SnPd6Mg5 in P2/m, No. 10, Li dopant on a Pd site (next to 7 Mg, 6 Pd and 1 Sn), substitution level 1/12 / r²SCAN / substitution energy E_sub: 0.85 eV
Zn2Cu3Ta in P4/mmm, No. 123, neutral interstitial H atom, 24-atom supercell / r2SCAN+SOC / DOS near EF (about ±0.4 eV): 0.344 states/eV per atom
Ti2NbSi2C5 in P3m1, No. 156, Ge dopant on a C site (next to 3 Si and 1 Ti), substitution level 1/15 / BEEF-vdW (remark: doubtful: it includes the strain energy of another functional's geometry) / substitution energy E_sub: 1.55 eV
Hg2Zn3S4Se in Cm / r2SCAN+D4 / calculated direct band gap: 1.034 eV
Al3Mn (100) surface in P4_2/mnm, No. 136, film thickness 9.3 Å / PBEsol / total magnetic moment per atom: 0.18 μ_B/atom
LiH2N in C2/c, No. 15, 2D form, 3 layers thick / HISS / E_vac − E_CBM: 0.93 eV
palmierite-type V2Sr3O8, Br dopant on an O site (2-fold site), substitution level 1/16 / AM05 / total spin magnetic moment of the cell: 1 μB / maximum local spin moment: 0.832 μB
Ir2MnHf in Pmmm, No. 47, neutral Ir monovacancy (site 2 of 2), 32-atom supercell / PBEsol / DOS near EF (about ±0.4 eV): 0.566 states/eV per atom / total spin magnetic moment of the cell: 0.000 μB / maximum local spin moment: 3.373 μB
Zr3InCN in P-3m1, neutral Zr-on-In antisite, 36-atom cell, from the pure elements / BEEF-vdW (remark: doubtful: it includes the strain energy of another functional's geometry) / formation enthalpy: 1.07 eV
InNiRh2B in P4/mmm, No. 123 / PBEsol / elastic modulus C44: 65.87 GPa / ν_VRH: 0.310 / polycrystalline longitudinal sound velocity: 5.760 km/s / vt (polycrystal): 3.019 km/s / ΘD (elastic): 428.1 K
Ti2NbC3 (10-10) surface in P-3m1, No. 164, film thickness 10.7 Å / LDA (remark: doubtful: it includes the strain energy of another functional's geometry) / surface energy γ: 4.04 J/m2
Ba2Rh in P-3m1, neutral Ba vacancy, 27-atom cell, Ba-rich / PET-OMat-S (machine-learned potential) / formation enthalpy: 2.21 eV
Ni2PbPtO6 in R3, Al substituting for Pb, 1 in 4 / r²SCAN / DOS near EF (about ±0.4 eV): 0.318 states/eV per atom / spin polarization near the Fermi level: -27.28 % / total spin magnetic moment of the cell: 0.996 μB / maximum local spin moment: 1.633 μB
Pt7Nb in C2/m, No. 12, neutral Nb-on-Pt antisite (next to 12 Pt), 32-atom cell, Pt-rich growth conditions / r²SCAN / formation enthalpy: 0.83 eV
GaAl2N2As in P1, neutral As vacancy (site 1 of 2), 24-atom cell, from the pure elements / r²SCAN / formation enthalpy: 1.58 eV
NbW3S3Se5 in Pm, neutral S vacancy (site 3 of 3), 24-atom cell / rVV10 / DOS near EF (about ±0.4 eV): 0.346 states/eV per atom
Nb2Li2Se3S (11-20) surface in P3m1, No. 156, film thickness 5.2 Å / r²SCAN / mean nearest-neighbour distance: 2.477 Å / slab thickness d between the centres of the outermost atoms: 4.030 Å / minimum nearest-neighbour distance: 2.347 Å
Hf4S4SeTe3 in P3m1, No. 156, Br dopant on a S site (site 2 of 4), substitution level 1/12 / r2SCAN+D3(BJ) / lattice parameter a: 3.758 Å / cell length c: 25.32 Å / ⟨dNN⟩ (dopant site, 3-fold coordination): 2.869 Å / relative change in mean atomic volume: 0.751 %
Ni6Ti7 (10-11) surface in R-3m, No. 166, film thickness 8.2 Å / r²SCAN / mean nearest-neighbour distance: 2.459 Å / slab thickness d between the centres of the outermost atoms: 7.490 Å / minimum nearest-neighbour distance: 2.356 Å
Zn2AgZr3 in P4/mmm, No. 123, vanadium dopant on a Zr site (13-fold site), substitution level 1/12 / PBEsol / substitution energy E_sub: 1.08 eV
ScPt2Zn in P4/mmm / HSE06 / calculated energy gap: 0.00 eV
Al2Zn2Ca in Cmme, No. 67, Ge dopant on an Al site (5-fold site), substitution level 1/12 / BEEF-vdW (remark: doubtful: it includes the strain energy of another functional's geometry) / substitution energy E_sub: -0.40 eV
Nb6Pd3S16Br2 in P1, No. 1, middle dopant pair / optB88-vdW / DOS near EF (about ±0.4 eV): 0.230 states/eV per atom
ordered Ga0.625Al0.375Sb in Cm, No. 8 / LDA (remark: doubtful: it includes the strain energy of another functional's geometry) / formation energy per atom: -0.13 eV per atom
FeTl2LiF6 in Fm-3m, No. 225, neutral F interstitial, relative to the pure elements, supercell of 30 atoms / PBEsol / formation enthalpy: 0.06 eV
ScAlN2 in P3m1, In substituting for Al (site 1 of 2), 1 in 8 / HSE06 / calculated largest gap near EF: 4.428 eV / calculated energy of the lowest unoccupied state relative to the highest occupied state: 4.428 eV
Si3C in Cmcm, No. 63 / LDA / DOS near EF (about ±0.4 eV): 0.119 states/eV per atom
CuPtLa2Ge4 (010) surface in Amm2, No. 38, film thickness 6.5 Å / PBEsol / surface energy γ: 1.28 J/m2
PdGeS in Pca2_1, No. 29, neutral Ge monovacancy, 24-atom supercell / HSE06 / calculated energy of the lowest unoccupied state relative to the highest occupied state: 0.044 eV
MnZrBa2O6 in Fm-3m, No. 225 / LDA+U (remark: not the ground state) / total magnetic moment per atom: 0.30 μ_B/atom
SrSnO3 in Imma, Hf substituting for Sr, 1 in 8 / HSE06 / calculated largest gap near EF: 2.752 eV / calculated energy of the lowest unoccupied state relative to the highest occupied state: 0.000 eV [measured: SrSnO3 (Pnma): optical gap 3.88 eV (298 K, direct allowed, undoped sample, UV-visible absorption)]
CaRuGa2 in Pnma, (100) surface, 11.0 Å film / HISS (remark: doubtful) / work function Φ: 4.21 eV